aqueous [Te(C6H6O7)(OH)2(H2O)], distorted octahedral, singlet, ligand bound by 1 alcohol O and 2 carboxyl O, protonated at carboxyl O ×2; ligand, in any protonation state: citrate; B3LYP-D4/C-PCM with no outer waters; bond length between Te and the ligand's alcohol O: 2.016 Å; shortest Te–O bond distance to the ligand's carboxyl O: 2.269 Å; max r(Te–O) for bound carboxyl O: 2.829 Å; minimum Te–OH bond distance: 1.965 Å; longest Te–OH bond length: 1.990 Å; Te–O(water) bond distance: 2.697 Å